First-principles data

Crystal; System; Theory; Remark; Result
amorphous HfO2 with 6.7 OH per nm²; "reaction O-H* + Hf(OtBu)4 → O-Hf(OtBu)3* + tBuOH (Hf(OtBu)4 = tetrakis(tert-butoxo)hafnium) at a full inhibitor layer of bis(dimethylamino)dimethylsilane (bound by SiMe2(NMe2)2 + H* → SiC4H12N* + C2H7N; 1.7 per nm²), 1.19 nm² cell, gas at 10 Pa"; transition-state theory on optB88-vdW//r²SCAN+rVV10; "not checked against measurements; a higher saddle may lie on the way; a surface atom is drawn up, over an unknown barrier; an unconfirmed saddle; crowded by its periodic images; one patch of a glass that a learned potential made; with estimated vibrations"; "log10 of the net rate per site in s⁻¹ at 150 °C, for this reaction in the absence of competing ones -6.7; log10 of the net rate per site in s⁻¹ at 250 °C, for this reaction in the absence of competing ones -5.7; log10 of the net rate per site in s⁻¹ at 350 °C, for this reaction in the absence of competing ones -5.5"
amorphous In-Ga-Zn-O (In:Ga:Zn = 2:1:3); "O atom (neighbours Ga at 1.86 Å (which has 3 O), Zn at 1.97 Å (4 O), In at 2.15 Å (5 O); 2.86 Å from the defect) at an O vacancy (charge +1; the missing O was bonded to 1 Ga and 2 Zn; nearest metals Ga at 1.7 Å, Zn at 2.0 Å, Zn at 2.1 Å, Zn at 3.0 Å and Ga at 3.5 Å)"; LAK on r²SCAN geometries; "a learned potential made the glass; this form is never the stable one in HSE06"; "s-projected atomic spin population (PAW sphere) 0.005 electrons; np↑ − np↓ within the atomic PAW sphere 0.054 electrons"
COOH on F-precovered Mo(110) (7.1 F/nm²); surface cell area 1.12 nm²; rev-vdW-DF2; -; "q_ads (Bader) -0.82 e; work function shift upon adsorption -0.12 eV; harmonic ν_max of the adsorbate 3529 1/cm"
Ti–Co pair (neutral atoms, isolated); energetically most favorable electronic state identified; scalar-relativistic r²SCAN; -; "splitting between the two lowest-energy electron configurations found (R = 0.4 Å) 0.67 eV; splitting between the two lowest-energy electron configurations found (R = 0.45 Å) 0.19 eV; splitting between the two lowest-energy electron configurations found (R = 0.5 Å) 0.02 eV; splitting between the two lowest-energy electron configurations found (R = 0.7 Å) 0.67 eV; splitting between the two lowest-energy electron configurations found (R = 0.8 Å) 0.57 eV; splitting between the two lowest-energy electron configurations found (R = 0.9 Å) 0.50 eV"
Si; interstitial Cr atom, charge +1, spin 5/2, about Td symmetry, nucleus: Si with 4 Si at 2.33 to 2.35 Å, 4.8 Å from the atom with the most spin, mean of 4 alike; PBEsol on HSE06 geometries; the isotropic part lacks core polarization; "A_iso(²⁹Si) -3.35 MHz; anisotropic HF interaction constant b for ²⁹Si (defined by A∥ = a + 2b) -0.48 MHz"
5-layer stack of InSe in AbbA CaaC AbbA CaaC AbbA stacking; registry given bottom first, anions in caps; HSE06 on r²SCAN+rVV10 geometries; not checked against measurements; calculated bandgap energy 1.43 eV
elementary step C2H2* → 2CH* on TiN(100) (N/Ti-terminated); -; rev-vdW-DF2; -; "breaking C–C bond length in the transition state 2.31 Å; magnitude of the imaginary vibrational wavenumber at the saddle point, slab kept rigid 313 1/cm; total net Bader charge of the adsorbed species in the TS geometry -0.11 e; ΔE_ZPE‡ for the forward reaction -0.06 eV"
gaseous BH3(py); name: trihydrido(pyridine)boron; ωB97X-D3(BJ); -; zero-point vibrational energy 3.338 eV
gaseous SiCl2(NMe2); name: dichloro(dimethylamido)silicon; ωB97M-V//ωB97X-D3(BJ); -; "Si(3p) character of the hole left by vertical ionisation 28 %; Si(3s) character of the hole left by vertical ionisation 23 %; Cl(3p) character of the hole left by vertical ionisation 20 %; N(2p) character of the hole left by vertical ionisation 19 %; residual weight of the vertically ionized orbital after projecting out the occupied free-atom shells 5 %; √⟨r²⟩ of the orbital emptied upon vertical ionization 1.9 Å"
[Ru(C4H3O4)(OH)(H2O)4]⁺ cation in water; "octahedral, doublet, ligand bound by 1 carboxyl O, protonated at carboxyl O; ligand, in any protonation state: maleate"; B3LYP-D4/C-PCM with 12 explicit outer waters; -; "mean length of the Ru–O bonds to the ligand's carboxyl donors 2.094 Å; mean Ru–OH bond distance 1.955 Å; mean Ru–O(water) bond distance 2.078 Å; number of solute–H···OH₂ hydrogen bonds to the outer waters 7; number of H-bonds accepted from outer-shell waters 3"
pristine ruthenium (0001) substrate; "surface Ru atom (bonded to H and 9 Ru; level with the adsorbate-free surface's top heavy atom; one of 4 alike) beside reacted SiH2I2 (split into Si (on Ru), 2 × H (on Ru) and 2 × I (on Ru)), 0.99 nm⁻² coverage"; r²SCAN+rVV10; other products may be lower; "d_Ru-H 1.90 Å; d_min(Ru–Ru) 2.55 Å; longest Ru–Ru bond length 2.73 Å"
Sr4Hf3O10 (Ruddlesden-Popper); sp. gr. P21/c, zero external stress, indexed on the ideal Ruddlesden-Popper cell, b ≥ a; DFT (LDA); "not checked against measurements; the Ruddlesden-Popper cell can't hold tilts that may lower it"; "average M–X–M angle between connected octahedra 156.8 °; largest deviation of α, β or γ from 90° 0.3 °"
the gas-phase dissociative electron attachment e⁻ + NbO(NH2) → NbO⁻ + NH2; -; CCSD(T)//ωB97X-D3(BJ); "not checked against measurements; some of this molecule's thresholds have a large triples correction"; thermodynamic threshold (T = 0 K) 2.37 eV
clean (111) surface of copper; bis(ethylcyclopentadienyl)ruthenium adsorbed, 0.88 nm² surface unit cell, gas-phase pressure of 10 Pa; transition-state theory on optB88-vdW//r²SCAN+rVV10; not checked against measurements; log10(θ) at adsorption-desorption equilibrium for the intact molecule, 250 °C, reactions ignored -2.0
I in place of one Si atom 2.6 Å below the Si-terminated MnP-type RhSi(011) surface; axes b < a < c; BEEF-vdW on rescaled rev-vdW-DF2 geometries; the same calculation in rev-vdW-DF2 missed its lab check on pure metals; formation energy of substitutional I on the Si site relative to HI(g) − 1/2 H2(g) and Si(s) 3.57 eV
one Mo atom on free-standing monolayer 1H-MoSe2 with a vacancy of one Mo and three of its Se neighbours (cut from the upper face); -; rev-vdW-DF2 on r²SCAN+rVV10 geometries; "the same calculation in r2SCAN+rVV10 missed its lab check; a lower path may be missing"; "ΔETS for atom permeation, referenced to the gas-phase atom -6.13 eV; saddle-point energy for permeation through the sheet, relative to an adatom on the pristine sheet -5.02 eV"